RuPt2NiAl4 (Pmmm, no. 47); GGA-PBE; calculated band gap 0.0 eV
MoSiC2 (P63mc); GGA-PBEsol; density of states within about 0.4 eV of the Fermi level 0.452 states/eV per atom
ZrTaN2 (P-6m2, no. 187); PET-OMAD-S (machine-learned potential); shear modulus (Hill average) 151.9 GPa; Young's modulus (Hill average) 383.4 GPa; elastic constant C11 490.9 GPa; elastic constant C12 163.6 GPa; elastic constant C13 160.5 GPa; elastic constant C33 466.6 GPa
WMoSe2Te2 (Pm, no. 6), antimony dopant on a selenium site (site 3 of 4), doped with 12.5% antimony; GGA-PBE; density of states within about 0.4 eV of the Fermi level 0.314 states/eV per atom
TaNbW12 (Cmmm); PET-OMAD-S (machine-learned potential); shear modulus (Hill average) 106.5 GPa; Young's modulus (Hill average) 282.7 GPa; highest zone-centre vibration of the computed cell 259.2 cm⁻¹; energy of mixing from NbW6 and TaW6 in the Fmmm structure -0.140 meV/atom; Poisson's ratio (Hill average) 0.327; longitudinal speed of sound in a polycrystal 4.741 km/s
GaAlAsSb (P3m1, no. 156), (11-20) surface plane, film 4.2 angstroms in thickness; GGA-PBE; surface energy 0.4 J/m²
Ti2GaAl (Pmmm, no. 47), (1 1 0) surface plane, film 9.3 angstroms in thickness; vdW-DF-cx (remark: doubtful: it includes the strain energy of another functional's geometry); surface energy 2.0 J/m²
Cr5Te8 (C2/m, no. 12), titanium dopant on a chromium site (7-fold site), substituted fraction x = 1/10; DFT-LDA; substitution energy -1.6 eV
Ge2HfSi3N8 (Pm, no. 6); PET-OMAD-S (machine-learned potential); volume 12 Å³ per atom
ZrPtSi2 (Pmn21, no. 31); PW91 (remark: doubtful: it includes the strain energy of another functional's geometry); formation energy -0.7 eV per atom
Ta2S5 (Pmmn, no. 59), (0 1 0) surface plane, film 7.5 angstroms in thickness; GGA-PBEsol (remark: doubtful: the gap is so narrow that the bands may be crossed or inverted); calculated band gap 0.0 eV
Cu2Ag2In3Sn (Pmm2); DFT-LDA; density of states within about 0.4 eV of the Fermi level 0.343 states/eV per atom